SnTaZrTe6 (P1, No. 1) by r²SCAN+rVV10 -> N(E) within ~0.4 eV of EF 0.405 states/eV per atom
ThSrBr6 (Pmma, No. 51), two-dimensional crystal, 1 monolayer by r²SCAN+rVV10 -> ionisation energy 7.0 eV
NiMoNb4 (P4/mmm, No. 123) by PBEsol -> bulk modulus 204 GPa
AlBaGe (P6_3/mmc, No. 194) by r²SCAN+SOC -> N(E) within ~0.4 eV of EF 0.457 states/eV per atom
huntite-type Al3YB4O12 by HSE06 -> lattice parameter a 9.270 Å, unit-cell edge length c 7.236 Å; vs observed: a = 9.295, c = 7.243 Å (huntite type, single crystal, X-ray diffraction)
BeSrAsH (P3m1, No. 156), (11-20) slab, 7.9-Å-thick slab by HSE06 -> calculated bandgap energy 2.0 eV
Na2CN2 (C2/m, No. 12) by HSE06 -> calculated bandgap energy 4.2 eV
AuZr2Ge2 (P4/mbm, No. 127) by PBEsol -> V/N 18 Å³/atom